DFT results

DFT-LDA run on CaTiO3 (perovskite, 8 f.u. cell, 1 Y in place of Ca, 1 Al in place of Ti), one quasi-random structure, cell and atomic positions fully optimized (remark: not checked against measurements) finished: energy relative to 0.875 perovskite CaTiO3 + 0.125 perovskite YAlO3 = 18.9 meV per formula unit